Simulation summary

crystal  space group  theory  thermal expansion along c at 300 K by a learned potential [10⁻⁶/K]
Pt4BaSb12  Im-3  a learned potential, quasi-harmonic to first order, on a structure that the potential relaxed and DFT didn't  7.4
Pt2AlTaO8  Immm  a learned potential, quasi-harmonic to first order, on a structure that the potential relaxed and DFT didn't  3.9
La2Rh3Ge4  Cmcm  a learned potential, quasi-harmonic to first order, on a structure that the potential relaxed and DFT didn't  9.9
VLiPO4  P4_122  a learned potential, quasi-harmonic to first order, on a structure that the potential relaxed and DFT didn't  11.3